We ran r2SCAN+rVV10//rev-vdW-DF2 on CO₂ adsorbed on the W(110) surface (remark: the same calculation in rev-vdW-DF2 missed its lab check) and found that its surface binding energy of the adsorbate, Eb (negative if bound) is -1.89 eV and its energy of formation from H₂O(g), CH₄(g) and H₂(g) is 0.43 eV. When hexafluorobutadiene adsorbed on fluorinated monoclinic ZrO2(-111), with 18.0 F per nm² (coverage 0.75 per nm², intact) is calculated with ωB97M-V//r2SCAN+rVV10 (remark: not checked against measurements; the surface is metastable, as it has a lower form), the adsorption energy, negative when adsorption is favourable is -0.65 eV. We ran r2SCAN+rVV10 on AlMe2Cl adsorbed on chlorinated rutile TiO2(110), with 2.6 terminal Cl and 2.6 bridging Cl per nm² (coverage 0.87 per nm², intact) (remark: not checked against measurements; depends on the slab's thickness; counts from the monomer, though the vapour can be largely dimers; at best metastable, as a reacted form is lower in r2SCAN+rVV10) and found that its adsorption energy, negative when adsorption is favourable is -1.70 eV. We ran r2SCAN+rVV10 on NH adsorbed on the clean Cu(111) surface (coverage 1.14 per nm², intact) (remark: this method missed its lab check) and found that its adsorption energy, negative when adsorption is favourable is -3.84 eV.